Computed values

* OsAl in No. 221, point defect Co_Os: optB86b-vdW on r2SCAN geometries (remark: not checked against measurements) solution energy (against bulk Co and bulk Os) -0.27 eV
* HfN in No. 225, point defect Pᵢ, lowest-energy site, kick-out configuration with P on the N site, P coordinated by 1 N, host N displaced from lattice sites, P from PH₃ releasing H₂: r2SCAN (remark: not checked against measurements; the small cell strains the interstitial, raising its energy) solution energy (without zero-point energy) 6.22 eV, solution energy (with zero-point energy) 6.07 eV
* Hf in No. 194, point defect Pt_Hf: PBEsol on r2SCAN geometries (remark: not checked against measurements) solution energy (against bulk Pt) -1.18 eV
* an extra Co atom in amorphous silicon oxycarbide with 9% C and no H, charge -1, Fermi level at mid-gap, mean over cells' lowest sites: r2SCAN (remark: not checked against measurements; the glass is a bond-switching model) solution energy (against bulk Co) 3.24 eV, solution energy (against a free Co atom) -1.38 eV
* CoSi₂ in No. 225, point defect Sb_Co: RPBE on r2SCAN geometries (remark: not checked against measurements) solution energy (against bulk Sb and bulk Co) 3.82 eV
* Ti₃SiC₂ in No. 194, point defect Mgᵢ: PBEsol on r2SCAN geometries (remark: not checked against measurements; a lower, disordered structure isn't counted; it pushes an atom of Si off its site) solution energy (against bulk Mg) 2.59 eV
* Ta₂C in No. 164, point defect Zn_C, chemical potentials bounded by the elemental phases or spontaneous vacancy formation, competing compounds not considered: optB86b-vdW on r2SCAN geometries (remark: not checked against measurements) solution energy (Ta-rich, Zn from bulk Zn) 4.02 eV, solution energy (C-rich, Zn from bulk Zn) 6.01 eV
* interstitial metal atom, Au, in a-SiN:H with hydrogen concentration of 20 at.%, q = 0, average of the lowest-energy sites of the cells: DD-PBE0 on r2SCAN geometries (remark: not checked against measurements; the glass is a bond-switching model; the guest binds to a flaw of the glass in some cells) solution energy (against a free Au atom) -0.63 eV